Calculated properties

Calculations on (111) cleavage with As replacing Al atoms at the fracture plane in Al (aluminium) [Fm-3m] (3.63 As atoms/nm² (1 per 4 primitive surface cells), charge-neutral supercell, cleaved between atomic layers 2.30 Å apart) with PBEsol on rescaled r2SCAN geometries (remark: not checked against measurements) yield a change in the rigid work of separation per As atom (from the pure crystal's) of -0.43 eV, a peak traction (in rigid separation, estimated at r2SCAN's peak opening) of 10.6 GPa and a relative change in the peak traction (from the pure crystal's, estimated at r2SCAN's peak opening) of -12.9 %.